r2SCAN+rVV10 run on Fm-3m Cu(100) on I4/mmm Na2HgO2(001) finished: d_min (film–substrate) = 2.69 Å, potential step due to the interface dipole = 1.78 eV
r2SCAN+rVV10 run on I4/mmm Ba4As2O(001) on I-42d SiO2(100), fit 2 finished: d_min (film–substrate) = 2.30 Å
r2SCAN+rVV10 run on BaMoO3(110)/LaScO3(100) finished: d_min (film–substrate) = 2.06 Å, potential step due to the interface dipole = 0.192 eV
r2SCAN+rVV10 run on In(101)/AgCu2PS4(010) finished: d_min (film–substrate) = 2.71 Å, potential step due to the interface dipole = -0.520 eV
r2SCAN+rVV10 run on Mo5Si3(110)/Ba2ZnSb2(010) finished: d_min (film–substrate) = 2.81 Å, potential step due to the interface dipole = 2.08 eV
r2SCAN+rVV10 run on Ag(100)/tetragonal GeO2(100) finished: d_min (film–substrate) = 2.35 Å, potential step due to the interface dipole = -1.17 eV
r2SCAN+rVV10 run on Au(111)/Cu2MgSiSe4(010) finished: d_min (film–substrate) = 2.59 Å, potential step due to the interface dipole = 0.578 eV
r2SCAN+rVV10 run on Mn2Au(110)/InP(111)B finished: d_min (film–substrate) = 2.44 Å, potential step due to the interface dipole = -0.703 eV
r2SCAN+rVV10 run on ScGe(001)/Al2Ge2O7(100) finished: d_min (film–substrate) = 2.00 Å, potential step due to the interface dipole = -1.36 eV
r2SCAN+rVV10 run on ScSb(100)/Y3Al5O12(100) finished: d_min (film–substrate) = 1.92 Å, potential step due to the interface dipole = 0.931 eV
r2SCAN+rVV10 run on TiN(100)/Be2C(111) finished: d_min (film–substrate) = 1.89 Å, potential step due to the interface dipole = -0.456 eV
r2SCAN+rVV10 run on Hf5Ge3(10-10)/Al5C3N(0001) finished: d_min (film–substrate) = 2.51 Å, potential step due to the interface dipole = 0.987 eV
r2SCAN+rVV10 run on Au(111)/Sr3BiN(100), lattice match 3 finished: d_min (film–substrate) = 2.09 Å, potential step due to the interface dipole = 2.97 eV
r2SCAN+rVV10 run on Fm-3m PaAs(100) on R-3m RbPrSe2(10-14) finished: d_min (film–substrate) = 3.07 Å, potential step due to the interface dipole = 0.489 eV
r2SCAN+rVV10 run on BaZrO3(100)/PdP2O6(010) finished: d_min (film–substrate) = 2.24 Å
r2SCAN+rVV10 run on Y2C(0001)/RhF3(0001) finished: d_min (film–substrate) = 2.15 Å, potential step due to the interface dipole = -2.77 eV
r2SCAN+rVV10 run on Im-3m Mo(110) on C2/m BaBiO3(111) finished: d_min (film–substrate) = 2.05 Å, potential step due to the interface dipole = 0.597 eV
r2SCAN+rVV10 run on RbIO3(11-20)/SiC(100) (F-43m), lattice match 2 finished: d_min (film–substrate) = 1.21 Å
r2SCAN+rVV10 run on TiAl(110)/SrO(100) finished: d_min (film–substrate) = 1.90 Å, potential step due to the interface dipole = 3.36 eV
r2SCAN+rVV10 run on ZrMo2(110)/In4Te3(010) finished: d_min (film–substrate) = 2.83 Å, potential step due to the interface dipole = -0.592 eV
r2SCAN+rVV10 run on NiSb2(101)/hexagonal CdS(10-10) finished: d_min (film–substrate) = 2.46 Å, potential step due to the interface dipole = -0.303 eV
r2SCAN+rVV10 run on NdZn(111)/Ag2BaS2(0001) finished: d_min (film–substrate) = 2.50 Å, potential step due to the interface dipole = -1.24 eV
r2SCAN+rVV10 run on Fm-3m Ni(110) on P42/nmc HfO2(001), fit 2 finished: d_min (film–substrate) = 1.89 Å, potential step due to the interface dipole = 0.266 eV
r2SCAN+rVV10 run on Fm-3m Au(111) on P21/c La2SiO5(100) finished: d_min (film–substrate) = 2.40 Å, potential step due to the interface dipole = 1.83 eV
r2SCAN+rVV10 run on Zr5Al3C(10-10)/ZnGa2O4(110) finished: d_min (film–substrate) = 1.97 Å, potential step due to the interface dipole = 0.301 eV
r2SCAN+rVV10 run on InBi(001)/Si3Ge(110) [diamond structure (100)] finished: d_min (film–substrate) = 2.61 Å
r2SCAN+rVV10 run on Ba3P2O8(0001)/trigonal SiO2(10-10) finished: d_min (film–substrate) = 1.62 Å
r2SCAN+rVV10 run on Fm-3m Au(100) on Cmcm SnSe(010) finished: d_min (film–substrate) = 2.69 Å, potential step due to the interface dipole = 1.03 eV
r2SCAN+rVV10 run on MgPd(100)/ThS2(100) finished: d_min (film–substrate) = 2.41 Å, potential step due to the interface dipole = -0.556 eV
r2SCAN+rVV10 run on NiSi2(110)/Sr2GeSe4(010), lattice match 2 finished: d_min (film–substrate) = 2.52 Å, potential step due to the interface dipole = 0.965 eV
r2SCAN+rVV10 run on Cu3Sn(100)/TeO3(0001), lattice match 2 finished: d_min (film–substrate) = 2.00 Å, potential step due to the interface dipole = -1.78 eV
r2SCAN+rVV10 run on HfB2(11-20)/KMgF3(100) finished: d_min (film–substrate) = 2.13 Å, potential step due to the interface dipole = 1.01 eV